compound, space group, method, result
SrRhO6I, No. 149, HSE06, theoretical direct band gap 3.934 eV
In2Si2S3O3, No. 1, HSE06, theoretical electronic band gap 2.66 eV